DFT results

r2SCAN meta-GGA predicts that Ga2InSbAs2 in P3m1 has a c44 of 30.26 GPa, a Hill-averaged Poisson ratio of 0.258, an empirically estimated Vickers hardness of 5.134 GPa, a speed of sound (longitudinal, polycrystalline) of 4.371 km/s, a vt (polycrystal) of 2.497 km/s and a θD from elastic constants of 276.4 K.
GGA-PBE gives Cs2AgSbCl6 double perovskite in Fm-3m a formation enthalpy of -1.33 eV/atom.
PET-OMAD-S (machine-learned potential) predicts that Sn2CGe in P-4m2 has a K0 of 78 GPa.
GGA-PBEsol gives Zn3CdS3Se in P3m1 a lattice parameter along the a axis of 3.909 Å, a lattice parameter c of 12.91 Å, a ρ_calc of 4.703 g/cm^3, a nearest-neighbor distance averaged over all atoms of 2.361 Å, a smallest first-neighbour distance of sulfur of 2.313 Å and a longest S–X distance (X = first-shell neighbor) of 2.513 Å.
GGA-PBE gives Ti3Mn3Sn2 intermetallic in P-6m2 (uniaxial strain ∥ [0001]: -0.5%) (remark: doubtful) a lattice parameter along the a axis of 5.827 Å, a lattice parameter c of 4.473 Å, a ρ_calc of 6.890 g/cm^3, a nearest-neighbor distance averaged over all atoms of 2.774 Å, a smallest first-neighbour distance of titanium of 2.748 Å and a longest Ti–X distance (X = first-shell neighbor) of 3.077 Å.
GGA-PBE predicts that PbGe2SiO8 in Pmmm (remark: doubtful) has a lowest zone-center optical phonon frequency (negative if imaginary) of -87.86 1/cm.
GGA-PBEsol predicts that Zn3Cd3S5Se in Cm has an effective mass of electrons of 0.13 m0.
GGA-PBEsol predicts that Co3Ti3Ge2Si in P-62m (-1% biaxial strain parallel to (0001)) has a calculated bandgap of 0.00 eV.